Computed values

KSrBiI6 in P312 by WC -> C33 9.52 GPa, C44 2.88 GPa, Voigt-Reuss-Hill Poisson ratio ν$_{VRH}$ 0.363, aggregate compressional wave velocity V$_P$ 1.745 km/s, speed of sound (shear waves, polycrystal) 0.809 km/s, Debye temperature derived from elastic moduli 74.98 K
CrGeN$_2$ in P6$_3$/mmc, No. 194 by DFT-PBEsol -> C33 593.2 GPa, C44 123.4 GPa, Voigt-Reuss-Hill Poisson ratio ν$_{VRH}$ 0.226, aggregate compressional wave velocity V$_P$ 7.895 km/s, speed of sound (shear waves, polycrystal) 4.697 km/s, Debye temperature derived from elastic moduli 719.2 K
CoPt in P4/nmm, No. 129 by DFT-r2SCAN -> C33 203.8 GPa, C44 119.6 GPa, maximum local spin moment 2.091 μ_B; vs experiment: CoPt (CuAuI type, P4/mmm): ordered moment 1.6 μB (for Co, ordered)
InGa4As5 in I-4 by DFT-PBEsol -> C33 102.5 GPa, C44 49.93 GPa, Voigt-Reuss-Hill Poisson ratio ν$_{VRH}$ 0.254, theoretical Vickers hardness (H$_v$, empirical model) 5.883 GPa, aggregate compressional wave velocity V$_P$ 4.679 km/s, speed of sound (shear waves, polycrystal) 2.688 km/s
HfWSSe$_3$ in P3m1, No. 156 by rVV10 -> C33 51.71 GPa, C44 8.21 GPa, Voigt-Reuss-Hill Poisson ratio ν$_{VRH}$ 0.291
WTaRh6 in P-6m2 by DFT-PBEsol -> C33 586.2 GPa, C44 136.7 GPa, Voigt-Reuss-Hill Poisson ratio ν$_{VRH}$ 0.281, aggregate compressional wave velocity V$_P$ 5.967 km/s, speed of sound (shear waves, polycrystal) 3.291 km/s, Debye temperature derived from elastic moduli 452.7 K
ordered In$_{0.8}$Ga$_{0.2}$P$_{0.2}$Sb$_{0.8}$ in R3m, No. 160 by DFT-PBEsol -> C33 91.33 GPa, C44 20.81 GPa, Voigt-Reuss-Hill Poisson ratio ν$_{VRH}$ 0.292, theoretical Vickers hardness (H$_v$, empirical model) 3.456 GPa, aggregate compressional wave velocity V$_P$ 3.754 km/s, speed of sound (shear waves, polycrystal) 2.036 km/s
LaMnSi3 in I4mm by DFT-PBEsol -> C33 185.2 GPa, C44 62.68 GPa, Voigt-Reuss-Hill Poisson ratio ν$_{VRH}$ 0.270, aggregate compressional wave velocity V$_P$ 6.016 km/s, speed of sound (shear waves, polycrystal) 3.376 km/s, Debye temperature derived from elastic moduli 434.8 K
NbAgAu in P63/mmc by DFT-PBEsol -> C33 401.3 GPa, C44 44.07 GPa, Voigt-Reuss-Hill Poisson ratio ν$_{VRH}$ 0.324, aggregate compressional wave velocity V$_P$ 4.625 km/s, speed of sound (shear waves, polycrystal) 2.360 km/s, Debye temperature derived from elastic moduli 307.9 K
TaTi$_2$AlB in P4/mmm, No. 123 by DFT-PBEsol -> C33 382.3 GPa, C44 69.83 GPa, Voigt-Reuss-Hill Poisson ratio ν$_{VRH}$ 0.244, aggregate compressional wave velocity V$_P$ 6.479 km/s, speed of sound (shear waves, polycrystal) 3.769 km/s, Debye temperature derived from elastic moduli 501.0 K
NbPd$_4$ in I4/m, No. 87 by DFT-PBEsol -> C33 289.9 GPa, C44 112.9 GPa, Voigt-Reuss-Hill Poisson ratio ν$_{VRH}$ 0.338, aggregate compressional wave velocity V$_P$ 5.301 km/s, speed of sound (shear waves, polycrystal) 2.625 km/s, Debye temperature derived from elastic moduli 356.3 K
BaPtZnAl$_2$ in I4mm, No. 107 by DFT-PBEsol -> C33 94.83 GPa, C44 39.56 GPa, Drude plasma energy ħω_p averaged over directions 4.881 eV, ħω_p,ab 5.306 eV, ω$_p$ ∥ c 3.897 eV, bulk resistivity × MFP, directional mean 11.48 10⁻¹⁶ Ω m²
ordered Rb$_{0.5}$K$_{1.5}$NaAs in P3m1, No. 156 by DFT-PBEsol -> C33 24.98 GPa, C44 9.38 GPa, Voigt-Reuss-Hill Poisson ratio ν$_{VRH}$ 0.241, aggregate compressional wave velocity V$_P$ 3.430 km/s, speed of sound (shear waves, polycrystal) 2.002 km/s, Debye temperature derived from elastic moduli 206.9 K
In$_2$Al$_2$NSb$_3$ in P3m1, No. 156 by DFT-HSE06 -> C33 119.7 GPa, C44 23.12 GPa, Voigt-Reuss-Hill Poisson ratio ν$_{VRH}$ 0.345, theoretical Vickers hardness (H$_v$, empirical model) 3.018 GPa, aggregate compressional wave velocity V$_P$ 4.067 km/s, speed of sound (shear waves, polycrystal) 1.978 km/s
RuPt2Al4 in R-3m by DFT-HSE06 -> C33 312.6 GPa, C44 87.45 GPa, Voigt-Reuss-Hill Poisson ratio ν$_{VRH}$ 0.275, aggregate compressional wave velocity V$_P$ 5.702 km/s, speed of sound (shear waves, polycrystal) 3.175 km/s, Debye temperature derived from elastic moduli 426.9 K
InGaBP$_3$ in P3m1, No. 156 by DFT-PBEsol -> C33 218.8 GPa, C44 44.09 GPa, Voigt-Reuss-Hill Poisson ratio ν$_{VRH}$ 0.278, theoretical Vickers hardness (H$_v$, empirical model) 6.907 GPa, aggregate compressional wave velocity V$_P$ 5.913 km/s, speed of sound (shear waves, polycrystal) 3.280 km/s
YScCS in P6$_3$mc, No. 186 by DFT-PBEsol -> C33 256.0 GPa, C44 85.29 GPa, Voigt-Reuss-Hill Poisson ratio ν$_{VRH}$ 0.222, aggregate compressional wave velocity V$_P$ 7.254 km/s, speed of sound (shear waves, polycrystal) 4.336 km/s, Debye temperature derived from elastic moduli 558.8 K
ordered In$_{0.2}$Al$_{0.8}$N in I$\bar{4}$, No. 82 by DFT-PBEsol -> C33 266.5 GPa, C44 152.8 GPa, Voigt-Reuss-Hill Poisson ratio ν$_{VRH}$ 0.267, theoretical Vickers hardness (H$_v$, empirical model) 15.56 GPa, aggregate compressional wave velocity V$_P$ 8.689 km/s, speed of sound (shear waves, polycrystal) 4.897 km/s
Zr$_2$Au$_3$ in P4/nmm, No. 129 by DFT-PBEsol -> C33 263.9 GPa, C44 71.23 GPa, Voigt-Reuss-Hill Poisson ratio ν$_{VRH}$ 0.338
Sc$_4$AlC$_2$Sb in P$\bar{6}$m2, No. 187 by DFT-PBEsol -> C33 187.8 GPa, C44 54.96 GPa, Voigt-Reuss-Hill Poisson ratio ν$_{VRH}$ 0.245, aggregate compressional wave velocity V$_P$ 6.520 km/s, speed of sound (shear waves, polycrystal) 3.791 km/s, Debye temperature derived from elastic moduli 483.5 K
BaLaRh$_2$Ge$_2$ in P4mm, No. 99 by DFT-PBEsol -> C33 39.01 GPa, C44 19.84 GPa, Drude plasma energy ħω_p averaged over directions 2.441 eV, ħω_p,ab 2.587 eV, ω$_p$ ∥ c 2.120 eV, bulk resistivity × MFP, directional mean 30.27 10⁻¹⁶ Ω m²
Ba$_2$CuAuO$_4$ in P4/mmm, No. 123 by DFT-PBEsol -> C33 103.1 GPa, C44 18.97 GPa, maximum local spin moment 0.149 μ_B, Voigt-Reuss-Hill Poisson ratio ν$_{VRH}$ 0.316, aggregate compressional wave velocity V$_P$ 3.949 km/s, speed of sound (shear waves, polycrystal) 2.047 km/s
CaB$_2$GeO$_6$ in R$\bar{3}$, No. 148 by DFT-r2SCAN -> C33 163.9 GPa, C44 54.61 GPa, Voigt-Reuss-Hill Poisson ratio ν$_{VRH}$ 0.276, aggregate compressional wave velocity V$_P$ 8.001 km/s, speed of sound (shear waves, polycrystal) 4.452 km/s, Debye temperature derived from elastic moduli 683.9 K
Ti$_6$Zn$_2$C in P4/mmm, No. 123 by DFT-PBEsol -> C33 211.0 GPa, C44 88.61 GPa, Voigt-Reuss-Hill Poisson ratio ν$_{VRH}$ 0.234, aggregate compressional wave velocity V$_P$ 6.881 km/s, speed of sound (shear waves, polycrystal) 4.053 km/s, Debye temperature derived from elastic moduli 545.3 K